Calculated properties

We ran r2SCAN ΔSCF on an O atom (neighbours Ga at 1.82 Å (which has 4 O), Zn at 1.97 Å (4 O), Zn at 2.04 Å (4 O), Zn at 2.07 Å (4 O)) in amorphous Ga-Zn oxide (Ga:Zn = 1:5) (defect-free, quenched sample 5) (remark: not checked against measurements; a learned potential made the glass) and found that its O 1s core-level binding energy shift relative to the O average in the defect-free film is 0.42 eV.

We ran binary-encounter-Bethe (BEB) theory on G0W0 levels//ωB97X-D3(BJ) on gaseous AgO (name: silver monoxide) (remark: not checked against measurements) and found that its total electron-impact ionization cross section Q_ion(70 eV) is 7.63 Å², its total electron-impact ionization cross section Q_ion(100 eV) is 7.71 Å², its total electron-impact ionization cross section Q_ion(200 eV) is 6.62 Å², its total electron-impact ionization cross section Q_ion(500 eV) is 4.19 Å² and its total electron-impact ionization cross section Q_ion(1000 eV) is 2.62 Å².

We ran LAK on r2SCAN geometries on a Ga atom (bonded to 4 O; 2.69 Å from the defect) at interstitial H (charge -1; as H on metal; nearest metals In at 1.8 Å, Ga at 2.5 Å, Ga at 2.7 Å, Ga at 2.9 Å and Ga at 3.0 Å) in amorphous In-Ga-O with In:Ga = 1:5 (remark: such values missed their lab check; a learned potential made the glass; usually not the lowest form at this charge) and found that its ⁷¹Ga quadrupolar coupling constant C_Q is -10.1 MHz.

When initially bare Rh(111), after adsorbing 8.0 I per nm² (0.75 nm² cell) is calculated with r2SCAN+rVV10 (remark: r2SCAN+rVV10's magnetism here may be an artefact), the mean net atomic charge (Bader) before modification, surface Rh that gains 1 added I neighbours is -0.05 e, the post-modification mean Bader charge of surface Rh bound to 1 added I is 0.01 e, the initial mean bond distance to back-bonded Rh neighbours, intact bonds, for surface Rh that takes up 1 added I is 2.668 Å and the final mean length of surviving Rh–Rh back bonds at surface Rh coordinated by 1 added I is 2.671 Å.

We ran HSE06-D3(BJ)//r2SCAN+rVV10 with a CCSD(T) cluster correction on the etch step (*Si)3SiCl + H(g) → (*Si)2SiHCl + *Si• (H• breaking the Si-Si back bond) on Si(111), with one Cl on each top Si atom (1.15 nm² cell) (remark: not checked against measurements) and found that its ΔE_ads before reaction (negative if bound) is -0.01 eV and its ΔE_rxn (separated reactants → product) is -0.46 eV.

When Sc single atom + V_S(top) + V_S(bottom), nearest pair, in free-standing 1T-ZrS2 monolayer (at the relaxed adatom position) is calculated with r2SCAN+rVV10 (remark: this method missed its lab check), the magnitude of z relative to the sheet midplane is 2.31 Å.

When a silicon-on-gallium substitution neighboring a missing phosphorus atom in zincblende GaP (charge +1, spin 1/2, about Cs symmetry, nucleus: Ga with 4 P at 2.36 to 2.37 Å, 7.66 Å from the atom with the most spin, mean of 2 alike) is calculated with PBEsol on HSE06 geometries (remark: this charge is never the stable one), the atomic spin population (Voronoi partitioning) is 0.010 electrons.

When P trapped at a vacancy of Nb in NbSi2 in P6222 (P next to 4 Nb and 9 Si, host Si displaced off the lattice sites, including the vacancy's formation, P taken from P2 gas, removed Nb referred to the pure element) is calculated with r2SCAN+rVV10 on rescaled r2SCAN geometries (remark: not checked against measurements), the solution energy without ZPE correction is 3.53 eV and the ZPE-corrected solution energy (ZPE from r2SCAN) is 3.56 eV.

When As_Se defect in a free-standing GaSe monolayer is calculated with hybrid DFT (HSE06) (remark: a charge is only barely stable), the thermodynamically stable charge state with the Fermi level at mid-gap is -1 e, the upper end of the range of stable charges is 1 e and the smallest stable q (signed) is -1 e.

When the elementary step CH3CH2CHC* → CH3CHCHC* + H* on the Al/Cu-terminated θ-CuAl2(101) surface is calculated with harmonic transition-state theory on rev-vdW-DF2 (remark: this method missed its lab check on barriers), the 200 °C forward rate constant, log10(k/s⁻¹) is 2.3, the 300 °C forward rate constant, log10(k/s⁻¹) is 4.2, the 400 °C forward rate constant, log10(k/s⁻¹) is 5.5 and the log10 of the reverse rate constant in s⁻¹ at 300 °C, per site at unit coverages is 6.2.

We ran HSE06 on r2SCAN geometries on an O atom (bonded to 3 Ga; to 4 Ga without the defect; 2.88 Å from the defect) at interstitial H (charge -1; as H on metal; nearest metals Ga at 1.5 Å, Ga at 2.5 Å, Ga at 2.8 Å, Ga at 3.2 Å and Ga at 3.4 Å) in a-Ga2O3 (remark: such values missed their lab check; a learned potential made the glass; usually not the lowest form at this charge) and found that its ¹⁷O quadrupolar coupling constant C_Q is 5.11 MHz.

When an In atom (bonded to 4 O; to 5 O without the defect; 3.94 Å from the defect) at an O vacancy with one H 2.2 Å away (charge -1; as H on metal; the missing O was bonded to 2 Ga and 1 Zn; the metals nearest to the vacant site are Ga at 1.6 Å, Zn at 1.7 Å, Ga at 2.7 Å, Zn at 3.1 Å and Zn at 3.2 Å) in amorphous multicomponent oxide with In, Ga and Zn cations in a mole ratio of 1:1:2 is calculated with HSE06 on r2SCAN geometries (remark: such values missed their lab check, which had only other elements; a learned potential made the glass; metals trap two of the electrons, and in HSE06 such forms are almost never as stable as charge +1; includes a lasting rearrangement of the glass), the ¹¹⁵In NMR quadrupolar coupling parameter C_Q is -335 MHz.

When a boron-on-gallium substitution neighboring a scandium-on-gallium substitution in α-GaN (charge +1, spin 1/2, about Cs symmetry, nucleus: Ga with 4 N at 1.92 to 1.94 Å, 1.94 Å from the atom with the most spin, mean of 2 alike) is calculated with hybrid DFT (HSE06) (remark: the isotropic part lacks core polarization), the ⁶⁹Ga principal hyperfine coupling constant (smallest in magnitude) is -101 MHz, the ⁶⁹Ga principal hyperfine coupling constant (second largest in magnitude) is -102 MHz and the ⁶⁹Ga principal hyperfine coupling constant (largest in magnitude) is -104 MHz.

When solid Cr(C9H21OSi)4 (C9H21OSi has SMILES CC(C)(C)[Si](C)([O-])C(C)(C)C) (molecular solid, space group C2/c, 2 f.u. per primitive cell, ordered approximation to the disordered crystal) is calculated with PBE0-D4//rev-vdW-DF2 (remark: the same calculation in rev-vdW-DF2 missed its lab check on differences between like compounds), the sublimation energy at 0 K without ZPE is 146.5 kJ/mol, the latent heat of sublimation at 298 K, estimated by subtracting 2RT from the static energy is 141.5 kJ/mol and the D4 dispersion correction to the static sublimation energy is 190.4 kJ/mol.

We ran r2SCAN+rVV10 on a surface Ni atom (bonded to 9 Ni, and to O of the adsorbate; 0.1 Å above the adsorbate-free surface's top heavy atom; one of 2 alike) beside the adsorbed product of the step MoO2Cl2 → MoO2Cl* + Cl* on bare (111)-oriented nickel surface (θ = 1.20 nm⁻²) (remark: the product may have lower forms) and found that its min. Ni-Ni bond distance is 2.41 Å, its longest Ni–Ni bond is 2.57 Å and its surface–adsorbate Ni–O bond length is 1.98 Å.

We ran r2SCAN molecular dynamics on the O recoil in HfO2 (monoclinic baddeleyite, a < b < c, β = 99°, PKA coordinated by 3 Hf, 192-atom supercell at 0 K, recoil direction about 3° from [100] and 34° from the direction to a bonded neighbor, impact parameter 1.1 Å to the O atom 2.8 Å ahead, single trajectory at a PKA energy of 27.1 eV) and found that its ΔE_pot at 2.49 fs (relative to the pristine crystal) is 2.12 eV, its ΔE_pot at 3.74 fs (relative to the pristine crystal) is 5.08 eV, its ΔE_pot at 5.69 fs (relative to the pristine crystal) is 10.41 eV, its ΔE_pot at 8.66 fs (relative to the pristine crystal) is 10.19 eV, its ΔE_pot at 12.74 fs (relative to the pristine crystal) is 9.13 eV and its ΔE_pot at 18.56 fs (relative to the pristine crystal) is 10.53 eV.